{"formula": "silicon dicarbide", "sg": "P-3m1, No. 164", "case": "-0.5% isotropic strain within the (0001) plane", "xc": "non-SCC DFTB (tight binding)", "energy relative to the unstrained cell [meV/atom]": 0.865, "mean in-plane stress, positive in tension [GPa]": -3.003}
{"formula": "Hf2LaKO6", "sg": "P4/mmm, No. 123", "xc": "SevenNet-0 (machine-learned potential)", "volume [Å³/atom]": 14.0}
{"formula": "MoReTe4", "sg": "P-6m2", "xc": "DFT (LDA)", "remark": "doubtful: it includes the strain energy of another functional's geometry", "formation energy [eV/atom]": -0.04}
{"formula": "cubic perovskite cesium manganese fluoride", "xc": "PET-OMat-S (machine-learned potential)", "remark": "not the ground state", "shear modulus (Hill average) [GPa]": 28.87, "Young's modulus (Hill average) [GPa]": 74.18, "elastic constant C11 [GPa]": 91.68, "elastic constant C12 [GPa]": 40.29, "elastic constant C44 [GPa]": 31.20, "Poisson's ratio (Hill average)": 0.285}
{"formula": "Ti2ZrHfO8", "sg": "Pmmm, No. 47", "xc": "DFT-PBEsol", "calculated band gap [eV]": 1.81}
{"formula": "ZrHf3O8", "sg": "Pmm2, No. 25", "case": "+0.8% isotropic strain within the (100) plane", "xc": "DFT-PBEsol", "remark": "doubtful", "hole mass (harmonic mean over directions) [m_e]": 1.181}
{"formula": "Mg3Zn5Te8", "sg": "Pmm2", "case": "Pmm2 order with 25% unlike pairs", "xc": "DFT-PBEsol", "formation energy [eV/atom]": -0.55}
{"formula": "YInSc2N4", "sg": "P2/m, No. 10", "xc": "PET-MAD-S 1.6 (machine-learned potential)", "shear modulus (Hill average) [GPa]": 120.7, "Young's modulus (Hill average) [GPa]": 294.9, "Poisson's ratio (Hill average)": 0.221, "longitudinal speed of sound in a polycrystal [km/s]": 7.623, "transverse speed of sound in a polycrystal [km/s]": 4.561, "elastic Debye temperature [K]": 647.4}